Simulation summary

| Crystal | Symmetry | Functional | D(E) averaged from about 0.4 eV below to about 0.4 eV above EF [states/eV per atom] |
|---|---|---|---|
| CMoNNb | No. 160 | RPBE+U | 0.422 |